Calculated properties

At the r²SCAN level, rhombohedral F3Li3O3W in R3 shows a density of 5.025 g/cm³, a mean distance to the nearest neighbour of 1.905 Å, a lattice constant a of 5.052 Å, a lattice constant c of 13.89 Å and a mean distance from Li to its 6 nearest neighbours of 2.083 Å.
According to HSE, rhombohedral Cs2O8Se2Sr in R-3m has a density of 4.454 g/cm³, a mean distance to the nearest neighbour of 1.902 Å, a lattice constant a of 5.926 Å, a lattice constant c of 23.52 Å and a mean distance from Cs to its 10 nearest neighbours of 3.222 Å.
According to r²SCAN, monoclinic FeMnNi4Pt4 in P2/m (remark: not the ground state) has a density of 14.11 g/cm³, a mean distance to the nearest neighbour of 2.520 Å, a lattice constant a of 4.679 Å, a lattice constant b of 2.695 Å, a lattice constant c of 10.63 Å and a β of the conventional cell of 98.46 °.
According to r²SCAN, monoclinic HfIn6La2Zn3 in C2/m has a density of 7.973 g/cm³, a mean distance to the nearest neighbour of 3.060 Å, a lattice constant a of 11.21 Å, a lattice constant b of 6.384 Å, a lattice constant c of 7.806 Å and a β of the conventional cell of 90.79 °.
According to r²SCAN, NbW4VC6 in P-6m2 has a density of 12.64 g/cm³, a mean distance to the nearest neighbour of 2.182 Å, a lattice constant a of 2.925 Å, a lattice constant c of 16.87 Å and a mean distance from the V site to its 6 nearest neighbours of 2.156 Å.
According to r²SCAN, trigonal AlSe6WY in P312 has a density of 5.782 g/cm³, a mean distance to the nearest neighbour of 2.552 Å, a lattice constant a of 6.538 Å, a lattice constant c of 6.001 Å and a mean distance from the Se site to its 2 nearest neighbours of 2.521 Å.
According to r²SCAN, WGeSi in C2/m has a density of 11.08 g/cm³, a mean distance to the nearest neighbour of 2.627 Å, a lattice constant a of 8.624 Å, a lattice constant b of 3.268 Å, a lattice constant c of 6.541 Å and a β of the conventional cell of 112.2 °.
At the r2SCAN+rVV10 level, trigonal O8Re2W in P-3m1 shows a density of 6.875 g/cm³, a mean distance to the nearest neighbour of 1.783 Å, a lattice constant a of 5.613 Å and a lattice constant c of 6.057 Å.
According to r²SCAN, triclinic RbSe6Si2Tl3 in P1 has a density of 5.468 g/cm³, a mean distance to the nearest neighbour of 2.571 Å, a lattice constant a of 7.038 Å, a lattice constant b of 7.182 Å, a lattice constant c of 8.841 Å and a mean distance from Tl to its 8 nearest neighbours of 3.532 Å.
At the r²SCAN level, orthorhombic NiSbSe in Pmn21 shows a density of 7.344 g/cm³, a mean distance to the nearest neighbour of 2.473 Å, a lattice constant a of 3.799 Å, a lattice constant b of 5.075 Å, a lattice constant c of 6.085 Å and a mean distance from the Ni site to its 6 nearest neighbours of 2.511 Å.
According to HSE, ZnCdAlGa3O8 in P-1 has a density of 6.061 g/cm³, a mean distance to the nearest neighbour of 1.922 Å, a lattice constant a of 5.861 Å, a lattice constant b of 5.891 Å, a lattice constant c of 5.933 Å and a mean distance from Ga to its 4 nearest neighbours of 1.922 Å.
According to r²SCAN, monoclinic ordered K2PtSe1.5S0.5 in C2 has a density of 5.139 g/cm³, a mean distance to the nearest neighbour of 2.783 Å, a lattice constant a of 10.34 Å, a lattice constant b of 7.337 Å, a lattice constant c of 7.452 Å and a β of the conventional cell of 111.2 °.
According to r²SCAN, orthorhombic ordered Hf0.25Ti0.75 in Cmcm has a density of 7.186 g/cm³, a mean distance to the nearest neighbour of 2.931 Å, a lattice constant a of 6.026 Å, a lattice constant b of 10.41 Å, a lattice constant c of 4.746 Å and a mean distance from the Hf site to its 12 nearest neighbours of 2.984 Å.
According to r²SCAN, tetragonal Ge4TaV4Zr3 in I4mm has a density of 8.021 g/cm³, a mean distance to the nearest neighbour of 2.626 Å, a lattice constant a of 5.197 Å, a lattice constant c of 14.55 Å and a mean distance from the Ta site to its 5 nearest neighbours of 2.741 Å.
At the GGA-PBEsol level, orthorhombic CsHSe in Ama2 shows a density of 3.758 g/cm³, a mean distance to the nearest neighbour of 2.121 Å, a lattice constant a of 9.414 Å, a lattice constant b of 9.251 Å, a lattice constant c of 4.321 Å and a mean distance from the Cs site to its 4 nearest neighbours of 3.485 Å.
According to r²SCAN, rhombohedral H2PdSr in R-3m has a density of 4.716 g/cm³, a mean distance to the nearest neighbour of 1.867 Å, a lattice constant a of 4.250 Å, a lattice constant c of 13.24 Å and a mean distance from the Sr site to its 6 nearest neighbours of 2.516 Å.